Calculated properties

| crystal | case | method | remark | d_min(Ru_ads-Ru_surf) [Å] | nearest surface Ru distance from adsorbate Cl [Å] | Ru–C bond length in the adsorbate [Å] | C–O bond length in the adsorbate [Å] | longest Ru–Cl bond in the adsorbed species [Å] |
|---|---|---|---|---|---|---|---|---|
| RuCl2(CO) adsorbed on Ru(0001) precovered with 9.8 O per nm² | 1.02 nm² cell | rev-vdW-DF2 | the layer rearranges into a higher form than its reference, and a lower one may exist | 2.50 | 2.43 | 1.85 | 1.15 | 2.36 |